DFT results

With PBE0, we obtain for a fluorine–lanthanum defect pair (F_O–La_Hf) in HfO2 (hafnium oxide) (Pca21) (remark: the host may rearrange around F_O–La_Hf(+2); the host may rearrange around La_Hf(+1)) a binding energy (positive if they attract) (F_O(+1) + La_Hf(+1) → F_O–La_Hf(+2)) of 0.10 eV.
Calculations on a vacancy–hydrogen defect pair (V_O–H_i) in baddeleyite (O2Zr) with HSE06 (remark: the atom fills the vacancy) yield a binding energy (positive if they attract) (v_O(0) + H_i(+1) → v_O–H_i(+1)) of 2.67 eV and a binding energy (positive if they attract) (v_O(+1) + H_i(-1) → v_O–H_i(0)) of 1.77 eV.